First-principles data

Task: estimate the DFT-r2SCAN result for ScTc [Pm-3m].
Answer: maximum local magnetic moment 0.25 μ_B and modulus of the electron spin polarization P(E$_{F}$) 0.0 %

Task: estimate the DFT-r2SCAN result for RbBeNbO4 [P21] (remark: without LO-TO splitting).
Answer: top zone-centre optical mode 938 cm⁻¹